At the rev-vdW-DF2//r²SCAN+rVV10 level, the reaction C8H10N* + H2 → PhNMe2 + H* at a full inhibitor layer of N,N-dimethylaniline (bound by PhNMe2 → C8H10N* + ½ H2; 1.9 per nm²) on clean Ru(0001) surface (in-plane cell area 1.57 nm²) (remark: r2SCAN+rVV10 missed its lab check on layers' densities and losses; a lower path may exist; the saddle may be that of another motion) shows an activation energy E<sub>a</sub> referenced to the adsorbed state of 0.47 eV, an energy of the transition state with respect to the separated reactants of 0.37 eV and a maximum barrier from a local minimum on the reaction path of 0.90 eV.